Mg3Mn3(AsO4)4 in P2_1/c by r2SCAN+U -> electron effective mass 0.44 m_0
Cs2MgZnAs2 in Ibam by r2SCAN+rVV10 -> electron effective mass 0.35 m_0
LiMnCl3 in R-3 by r2SCAN+U -> electron effective mass 4.10 m_0
RbAgPuS3 in Cmcm by r2SCAN+rVV10 -> electron effective mass 7.50 m_0